First-principles data

[r²SCAN] Sc6Se3Te2O (C2/m): formation enthalpy = -1.74 eV per atom
[PBEsol] ZrTi2AlB (P4/mmm): formation enthalpy = -0.37 eV per atom
[MACE-MPA-0+D3(BJ) (machine-learned potential)] CuBO2 (C2/c, monoclinic): formation enthalpy = -1.59 eV per atom
[HSE06] Mg3Y4Al (P4/mmm): formation enthalpy = -0.24 eV per atom